- zinc-blende silicon carbide, Ni substitutional on C, charge +2, Ni relaxed off the site, like an interstitial beside a vacancy: r2SCAN + T-matrix (remark: not checked against measurements; the defect's scattering is probably a little low; a charged defect's resonance can depend on the cell's size) lowest resonant phonon-scattering frequency, sharp or broad, from the scattering phase shifts 3.6 THz
- β-silicon nitride in No. 176, Y substitutional on Si, charge -1: r2SCAN + T-matrix (remark: not checked against measurements; the defect's scattering is probably a little low; a charged defect's resonance can depend on the cell's size; this method makes the pure crystal's conductivity far too high) lowest resonant phonon-scattering frequency, sharp or broad, from the scattering phase shifts 2.9 THz
- zinc(II) oxide (ZnO), vanadium substitutional on Zn, charge +3: r2SCAN + T-matrix (remark: not checked against measurements; the defect's scattering is probably a little low; a charged defect's resonance can depend on the cell's size) lowest resonant phonon-scattering frequency, sharp or broad, from the scattering phase shifts 2.5 THz
- indium gallium zinc oxide (ZnInGaO4) in No. 160, Pt substitutional on Ga, ordered model, neutral, 1 unpaired electron: HSE06 (partly with r2SCAN force constants) + T-matrix (remark: not checked against measurements; leaves out scattering by the defect's spin or reorientation; the real, disordered material conducts heat much less well) lowest resonant phonon-scattering frequency, sharp or broad, from the scattering phase shifts 2.0 THz
- C in Fd-3m, Ce on C's site, charge +2: PBEsol (partly with r2SCAN force constants) + T-matrix (remark: not checked against measurements; from a small supercell, whose images affect the defect strongly) lowest resonant phonon-scattering frequency, sharp or broad, from the scattering phase shifts 5.0 THz
- cassiterite (stannic oxide), Ta substitutional on Sn, charge +1: r2SCAN + T-matrix (remark: not checked against measurements; the defect's scattering is probably a little low; a charged defect's resonance can depend on the cell's size) lowest resonant phonon-scattering frequency, sharp or broad, from the scattering phase shifts 2.5 THz